At the DD-PBE0 on HSE06 geometries level, Mg on Si's site next to P on C's site in 4H-SiC (P63mc) (4H polytype, charge 0, spin 1/2, on the quasi-cubic site of C and the quasi-cubic site of Si, about Cs symmetry) shows a net spin on all the C atoms of 0.87 electrons, a net spin on all the Mg atoms of 0.05 electrons, a net spin on all the P atoms of 0.03 electrons and a net spin on all the Si atoms of 0.05 electrons.
At the PBEsol on HSE06 geometries level, Hf-site Ti neighboring O-site C in hafnium zirconate (Pc, #7) (ferroelectric orthorhombic phase with alternating (001) planes of Hf and Zr, q = -1, S = 1/2, at the O site neighboring 2 Hf and 1 Zr at 2.11 Å on average, near-C1 symmetry) (remark: this charge is never the stable one) shows a net spin on all the C atoms of 0.60 electrons, a net spin on all the Hf atoms of 0.01 electrons, a net spin on all the O atoms of 0.24 electrons, a net spin on all the Ti atoms of 0.12 electrons and a net spin on all the Zr atoms of 0.03 electrons.